DFT results

formula	space group	case	functional	remark	result
Cu2HgSiSSe3	No. 8	-	HSE06	-	lattice constant a 8.016 Å; lattice constant b 8.056 Å; lattice constant c 6.725 Å; density 5.913 g/cm³; mean distance to the nearest neighbour 2.304 Å; β of the conventional cell 126.1 °
TiCo3	R-3m	(0001) surface, 18.4 Å film	r²SCAN	doubtful	net moment 0.74 μB per atom
GaB2P2Sb	No. 156	-	GLLB-SC	-	hole mass (harmonic mean over directions) 0.242 m_e
Y6RuI10	P-1	-	r2SCAN50	-	computed gap between filled and empty levels 2.759 eV
CsPdCl3	Ibam	-	PET-OMAD-S (machine-learned potential)	-	volume 31.0 Å³ per atom
β1-Cu3Al	-	-	HSE06	-	density of states within about 0.4 eV of the Fermi level 0.222 states/eV per atom
VTaCSi	No. 164	-	GGA-PBEsol	-	density of states within about 0.4 eV of the Fermi level 0.456 states/eV per atom
FeCo2PtNi4 intermetallic	No. 99	neutral Pt-on-Co antisite defect, 32-atom simulation cell, with respect to the elemental phases	PET-OMat-S (machine-learned potential)	-	defect formation energy -0.12 eV
Hf2TaS5Te	Cm	sheet, 1 layer	HSEsol	-	computed band gap 0.00 eV
Cd6S4TeSe	No. 5	-	PET-OMAD-S+D3(BJ) (machine-learned potential)	-	energy of formation -0.52 eV per atom
SrAg4In8 intermetallic	No. 12	neutral In vacancy defect (14-fold site), 26-atom simulation cell, with respect to the elemental phases	r2SCAN+SOC	doubtful: it includes the strain energy of another functional's geometry	defect formation energy 0.48 eV
YZnAsO	No. 166	-	SevenNet-0 (machine-learned potential)	-	bulk modulus 82 GPa